Simulation summary

| Compound | Symmetry | Case | experimental value | Functional | Remark | K0 [GPa] |
|---|---|---|---|---|---|---|
| CdSnSTe | P1 | - | - | PET-OMat-S (machine-learned potential) | - | 19 |
| hexagonal RbSc2TlSe4 | P-6m2 | - | - | PET-OMAD-S (machine-learned potential) | - | 44 |
| cubic UAs | Fm-3m | - | bulk modulus = 90 GPa | r2SCAN | doubtful | 71 |
| cubic MgScPdNi | F-43m | - | - | PBEsol | - | 111 |
| cubic ZrOsCoGa | F-43m | - | - | PET-OMat-S (machine-learned potential) | - | 184 |
| trigonal In3PAsSb | P3m1 | - | - | PET-OMAD-S+D3(BJ) (machine-learned potential) | - | 56 |
| orthorhombic Ca2AuZn2 | Immm | - | - | PET-OMat-S (machine-learned potential) | - | 45 |
| orthorhombic Ga4Al3N3As4 | Imm2 | - | - | SevenNet-0 (machine-learned potential) | - | 76 |
| KTlCdHfS4 | I222 | - | - | PET-OMat-S+D3(BJ) (machine-learned potential) | - | 29 |
| tetragonal Ti2FePd9 | P4/mmm | - | - | EAM (force field) | - | 157 |
| tetragonal LiCuGa2Te4 | I-42m | - | - | PET-OMat-S (machine-learned potential) | - | 37 |
| Ni3Au2AgGe2 | Amm2 | - | - | PET-OMat-S (machine-learned potential) | - | 103 |
| tetragonal Fe2InSe2 | I4/mmm | - | - | PET-OMat-S (machine-learned potential) | - | 22 |
| orthorhombic YLuSi2 | Amm2 | - | - | r2SCAN | - | 97 |
| Al4Ru2CoCu | Amm2 | - | - | PET-OMat-S (machine-learned potential) | - | 169 |
| Ti2Se | P63/mmc | - | - | PBEsol | - | 122 |
| orthorhombic Co6Pd5Ni | Immm | - | - | EAM (force field) | doubtful: it relaxed to a cell whose proportions differ from the given one's by over 8% | 181 |
| hexagonal FeCo4Ni | P6/mmm | - | - | PBEsol | - | 227 |
| rhombohedral Sc2Y2GaSb5 | R-3m | - | - | PET-OMAD-S (machine-learned potential) | - | 63 |
| triclinic C32H26N2O4 | P-1 | - | - | SevenNet-0+D3(BJ) (machine-learned potential) | doubtful: it relaxed to a cell whose proportions differ from the given one's by over 8% | 18 |
| trigonal Mg2Hf4CN | P-3m1 | - | - | PET-OMAD-S (machine-learned potential) | - | 97 |
| tetragonal Mn4Fe2PbSi | P-4m2 | - | - | SevenNet-l3i5 (machine-learned potential) | doubtful: it relaxed to a cell whose proportions differ from the given one's by over 8% | 152 |
| cubic Nb3Ag | Pm-3n | - | - | HSE06 | - | 176 |
| Ta2Ti2WRu3 | P4mm | - | - | PBEsol | - | 244 |
| tetragonal Ag5Al4 | I4/mmm | - | - | EAM (force field) | - | 107 |
| tetragonal InSc4N5 | I4/m | - | - | PET-MAD-S 1.6 (machine-learned potential) | - | 187 |
| cubic CdSc2O4 | Fd-3m | pressurized to 4 GPa | - | r2SCAN | - | 173 |
| tetragonal HfPd2Cu | P4/mmm | - | - | PET-MAD-S 1.6 (machine-learned potential) | - | 158 |
| trigonal Ag2Cr2TiSe6 | P-31m | - | - | MACE-MPA-0 (machine-learned potential) | - | 57 |
| tetragonal Ta4Ni | I4/m | - | - | PBEsol | - | 209 |
| tetragonal LaOs2Ga2C | P4/mmm | - | - | LDA | - | 195 |
| cubic NpP | Fm-3m | - | - | SevenNet-0 (machine-learned potential) | - | 71 |